{"formula": "double perovskite Gd2ZnTiO6", "xc": "r2SCAN meta-GGA", "maximum local magnetic moment [μB]": 6.85, "net magnetization [T]": 0.00, "ferromagnetic stabilization energy relative to the lowest competing magnetic order [meV per magnetic atom]": -2}
{"formula": "Y2BiO2(001) grown on LaZn5(10-10), coincidence cell 3", "xc": "r2SCAN+rVV10", "work of interfacial separation [J m-2]": 2.28, "minimum interfacial distance [Å]": 2.93, "work function difference (film minus the substrate) [eV]": 0.0254}
{"formula": "Al(100) contact to ML α-In2Se3 (octahedral In down)", "xc": "r2SCAN+rVV10", "remark": "the sheet didn't stay whole", "Wad (unrelaxed) [J m-2]": 3.78, "height of the monolayer above the substrate surface [Å]": 1.82, "contact work function [eV]": 4.35, "change in E_vac after adding the 2D layer [eV]": 0.137}
{"formula": "Si2N2O(100)/InGaO3(0001)", "xc": "r2SCAN+rVV10 with HSE06 band edges", "valence band offset of the film with respect to the substrate [eV]": 1.42, "conduction band offset of the film with respect to the substrate [eV]": 4.77}
{"formula": "Fm-3m Au(111) on Cmcm SrSn(010)", "xc": "r2SCAN+rVV10", "work of interfacial separation [J m-2]": 1.58, "minimum interfacial distance [Å]": 2.98, "work function difference (film minus the substrate) [eV]": 3.10}
{"formula": "Ge(110)/CaZrO3(001), coincidence cell 2", "xc": "r2SCAN+rVV10 with HSE06 band edges", "valence band offset of the film with respect to the substrate [eV]": 4.05, "conduction band offset of the film with respect to the substrate [eV]": -0.916}
{"formula": "cubic CdS(110) grown on Cu2HgSiTe4(001)", "xc": "r2SCAN+rVV10", "work of interfacial separation [J m-2]": 0.477, "minimum interfacial distance [Å]": 2.22, "interface dipole Δ [eV]": 0.318}
{"formula": "AlP0.625As0.375/In0.4375Al0.5625As0.4375P0.5625 interface grown on GaAs(001)", "xc": "HSE06 + SOC", "conduction band offset of the second layer with respect to the first layer [eV]": 0.360, "valence band offset of the first layer with respect to the second layer [eV]": -0.252, "calculated energy gap of the first layer [eV]": 1.90, "calculated energy gap of the second layer [eV]": 2.00}
{"formula": "Bi2Se3(0001) grown on NaAlF4(010)", "xc": "r2SCAN+rVV10", "work of interfacial separation [J m-2]": 0.227, "minimum interfacial distance [Å]": 3.07, "interface dipole Δ [eV]": 0.282}
{"formula": "Pd(110) contact to ML Bi2Se3", "xc": "r2SCAN+rVV10", "remark": "the sheet didn't stay whole", "Wad (unrelaxed) [J m-2]": 2.76, "height of the monolayer above the substrate surface [Å]": 1.63, "contact work function [eV]": 4.85, "change in E_vac after adding the 2D layer [eV]": 0.287}
{"formula": "RuSi(110)/Si(110)", "xc": "r2SCAN+rVV10 with HSE06 band edges", "valence band offset of the film with respect to the substrate [eV]": 0.332, "conduction band offset of the film with respect to the substrate [eV]": -0.0877}
{"formula": "Pd(100) grown on SrRuO3(010)", "xc": "r2SCAN+rVV10", "work of interfacial separation [J m-2]": 2.43, "minimum interfacial distance [Å]": 2.00, "work function difference (film minus the substrate) [eV]": 0.375}
{"formula": "Fm-3m BaTe(100) on I4/mcm BaTe2(112)", "xc": "r2SCAN+rVV10", "work of interfacial separation [J m-2]": 0.481, "minimum interfacial distance [Å]": 3.44, "interface dipole Δ [eV]": -0.337}
{"formula": "hexagonal GaN(11-20) grown on GaP(110), coincidence cell 2", "xc": "r2SCAN+rVV10", "work of interfacial separation [J m-2]": 1.03, "minimum interfacial distance [Å]": 1.82, "interface dipole Δ [eV]": -0.214}
{"formula": "Ag(111) grown on BaCu2O2(100)", "xc": "r2SCAN+rVV10", "minimum interfacial distance [Å]": 2.47, "interface dipole Δ [eV]": 1.43}
{"formula": "CdS(0001) covered by AuGa2", "xc": "r2SCAN meta-GGA", "specific interfacial energy [J m-2]": 0.363}